Computed values

When the C interstitial in monoclinic HfO2 (N↑ − N↓ equivalent to 1 μB at q = +3 and 0 μB at q = +2, higher-lying local minimum at q = +2) is calculated with HISS (remark: one charge is never the lowest (negative U); the host also self-traps holes; such values missed their lab check), the vertical emission energy if radiative (hole capture at charge +2) is 0.96 eV and the vertical photoionization energy (hole release from charge +3) is 5.01 eV.